| compound | symmetry | case | method | remark | result |
|---|---|---|---|---|---|
| monoclinic Sn₂Ge₆TeSSe₆ | Cm | - | rVV10 | - | average distance d_avg from S to the 3 nearest atoms 2.617 angstrom; average distance d_avg from Te to the 3 nearest atoms 2.890 angstrom |
| monoclinic Mg₂CdSnO₄ | Pm | - | rev-vdW-DF2 | - | unit-cell parameter a 3.499 angstrom; lattice constant b 4.037 angstrom; unit cell dimension c 7.400 angstrom |
| trigonal Hg₂SSe(112̄0) slab | P3m1 | 8.7 Å thick film | HSE03 | - | conduction band minimum below the vacuum level 4.6 eV |
| rhombohedral Ti₂Pt₂AlP | R3m | Co_Pt center (next to 1 Al, 3 P and 4 Ti), site fraction 1/8 | PET-OMat-S (machine-learned potential) | - | substitutional energy 0.4 eV |
| TaNb2CN2 | Immm | (010) surface, 6.6 Å film | r²SCAN+rVV10 | - | near-Fermi-level density of states (DOS, window half-width ≈ 0.2 eV) 0.580 states/eV per atom |
| silicon (Si) | - | (001) surface, 9.5-Å-thick slab passivated with hydrogen | DFT (PBEsol) | - | E_vac − E_VBM 5.1 eV |
| monoclinic Ti₄AlSi₃ | Pm | - | DFT (PBE) | doubtful: it includes the strain energy of another functional's geometry | enthalpy of formation -0.6 eV atom⁻¹ |
| C40 tantalum digermanide(0001) slab | - | 9.0 Å thick film | r2SCAN meta-GGA | - | WF 4.4 eV |
| molybdenum (Mo) | - | Pb_Mo center, site fraction 1/32 | DFT (PBE) | doubtful | substitutional energy 2.1 eV |
| monoclinic magnesium metavanadate (MgV₂O₆) | C2/m | (010) surface, 6.9 Å thick film | PBE+U | - | E_vac − E_VBM 7.4 eV |
| orthorhombic SnSiO₄ | Cmmm | - | PBE0@PBE | - | calculated electronic band gap 5.2 eV |
| hexagonal TaW₂N₃(101̄0) slab | P6̄2m | 12.9 Å thick film | PET-OMat-S (machine-learned potential) | - | γ_surf 1.8 J/m² |
| RuPtNi2Si4 | Pm | - | DFT (PBEsol) | - | near-Fermi-level density of states (DOS, window half-width ≈ 0.4 eV) 0.311 states/eV per atom |
| CeLaSb2Te2 | P4mm | neutral La-on-Ce antisite, 24-atom cell, from the pure elements | DFT (PBEsol) | - | ΔE_f -0.5 eV |
| tetragonal YGe₂NbO₈ | I4̄ | neutral Oᵢ center, vs. pure elements, 24 atoms/cell | DFT (PBEsol) | - | ΔE_f 1.6 eV |
| CaCr2O4 | Fd-3m | - | DFT (PBEsol) | - | calculated electronic band gap 0.8 eV |